DFT results

[r2SCAN] Te0.75Se0.25O3 [R-3c], random alloy: enthalpy of mixing = 14.6 meV atom⁻¹, interaction parameter of mixing Ω_mix = 0.312 eV per shared site, volumetric mass density = 6.16 g cm⁻³, excess volume relative to Vegard's law = 0.0 %
[r2SCAN] CrₓZn₁₋ₓPt₃ (x = 0.5) [Pm3̄m], random solid solution: enthalpy of mixing = -11.9 meV atom⁻¹, interaction parameter of mixing Ω_mix = -0.190 eV per shared site, volumetric mass density = 18.08 g cm⁻³, excess volume relative to Vegard's law = -0.1 %
[r2SCAN] SiₓW₁₋ₓC (x = 0.933) [F4̄3m], random solid solution: enthalpy of mixing = 70.6 meV atom⁻¹, interaction parameter of mixing Ω_mix = 2.270 eV per shared site, total spin moment per atom = 0.00 μB per atom, volumetric mass density = 3.97 g cm⁻³, excess volume relative to Vegard's law = 0.6 %
[r2SCAN+rVV10] MoₓMn₁₋ₓTe₂ (x = 0.95) [P6₃/mmc], random solid solution: enthalpy of mixing = 17.8 meV atom⁻¹, interaction parameter of mixing Ω_mix = 1.127 eV per shared site, volumetric mass density = 7.51 g cm⁻³, excess volume relative to Vegard's law = -0.3 %
[r2SCAN] Cu₂MgSiSe₁.₅S₂.₅ [Pmn2₁], random solid solution: enthalpy of mixing = 6.7 meV atom⁻¹, interaction parameter of mixing Ω_mix = 0.058 eV per shared site, volumetric mass density = 3.96 g cm⁻³, excess volume relative to Vegard's law = -0.1 %
[r2SCAN+U] CaVₓSn₁₋ₓO₃ (x = 0.5) [Pnma], random solid solution: enthalpy of mixing = 23.1 meV atom⁻¹, interaction parameter of mixing Ω_mix = 0.463 eV per shared site, total spin moment per atom = 0.00 μB per atom, volumetric mass density = 4.94 g cm⁻³, excess volume relative to Vegard's law = 0.5 %
[r2SCAN] BaZrₓSn₁₋ₓO₃ (x = 0.619) [Pm3̄m], random solid solution: enthalpy of mixing = -13.8 meV atom⁻¹, interaction parameter of mixing Ω_mix = -0.293 eV per shared site, volumetric mass density = 6.54 g cm⁻³, excess volume relative to Vegard's law = -0.1 %
[r2SCAN] Co₂Fe₀.₂₅Ti₀.₇₅Ga [Fm3̄m], random solid solution: enthalpy of mixing = 24.9 meV atom⁻¹, interaction parameter of mixing Ω_mix = 0.532 eV per shared site, total spin moment per atom = 0.51 μB per atom, volumetric mass density = 8.23 g cm⁻³, excess volume relative to Vegard's law = -0.9 %
[r2SCAN] BaₓCa₁₋ₓZn₂Si₂ (x = 0.25) [I4/mmm], random solid solution: enthalpy of mixing = 9.1 meV atom⁻¹, interaction parameter of mixing Ω_mix = 0.241 eV per shared site, volumetric mass density = 4.50 g cm⁻³, excess volume relative to Vegard's law = 0.2 %
[r2SCAN] Hf0.25Cr0.75N [Fm-3m], random alloy: enthalpy of mixing = 45.5 meV atom⁻¹, interaction parameter of mixing Ω_mix = 0.486 eV per shared site, volumetric mass density = 8.27 g cm⁻³, excess volume relative to Vegard's law = 3.1 %
[r2SCAN] ZnₓSn₁₋ₓSe (x = 0.743) [F4̄3m], random solid solution (remark: The cell didn't keep the structure that is given, since its atoms moved up to 1.4 Å from their sites and it was strained by 7%, so its values are those of a distorted form): enthalpy of mixing = 16.6 meV atom⁻¹, interaction parameter of mixing Ω_mix = 0.174 eV per shared site, volumetric mass density = 5.25 g cm⁻³, excess volume relative to Vegard's law = -3.9 %
[r2SCAN] Zr₅ZnSn₂.₁₆₇Sb₀.₈₃₃ [P6₃/mcm], random solid solution: enthalpy of mixing = -6.9 meV atom⁻¹, interaction parameter of mixing Ω_mix = -0.103 eV per shared site, volumetric mass density = 7.66 g cm⁻³, excess volume relative to Vegard's law = -0.1 %
[r2SCAN] RhAl₁₋ₓMnₓ (x = 0.5) [Pm3̄m], random solid solution: enthalpy of mixing = -33.7 meV atom⁻¹, interaction parameter of mixing Ω_mix = -0.270 eV per shared site, total spin moment per atom = 0.00 μB per atom, volumetric mass density = 8.78 g cm⁻³, excess volume relative to Vegard's law = 0.2 %
[r2SCAN] Cr₂.₂₅Fe₀.₇₅C [Pnma], random solid solution: enthalpy of mixing = 25.1 meV atom⁻¹, interaction parameter of mixing Ω_mix = 0.179 eV per shared site, total spin moment per atom = 0.33 μB per atom, volumetric mass density = 7.29 g cm⁻³, excess volume relative to Vegard's law = 0.2 %
[r2SCAN+rVV10] AgIn(Te₁₋ₓSeₓ)₂ (x = 0.9) [I4̄2d], random solid solution: enthalpy of mixing = 3.2 meV atom⁻¹, interaction parameter of mixing Ω_mix = 0.070 eV per shared site, volumetric mass density = 5.76 g cm⁻³, excess volume relative to Vegard's law = -0.1 %
[r2SCAN] FeₓRh₁₋ₓGa₃ (x = 0.5) [P4₂/mnm], random solid solution: enthalpy of mixing = -13.5 meV atom⁻¹, interaction parameter of mixing Ω_mix = -0.216 eV per shared site, total spin moment per atom = 0.12 μB per atom, volumetric mass density = 7.24 g cm⁻³, excess volume relative to Vegard's law = 0.9 %